Ag2HgSiSeS3 (space group Pc) | r2SCAN | shear modulus 15 GPa | Young's modulus 40 GPa
ScInF6 (space group R-3), start: r²SCAN | GW (G0W0@r²SCAN) | computed band gap 10.5 eV
Bi2SiO5 (space group Cmc21), Sb on Si's site | r²SCAN, against HSE06's band edges | defect's donor level, below the conduction-band bottom 1.92 eV | defect's acceptor level, above the valence-band top 2.14 eV | defect's deepest level, from the nearer band edge 1.92 eV
Y4N2Te2S (space group C2/m) | r²SCAN+rVV10 | formation energy -2.0 eV/atom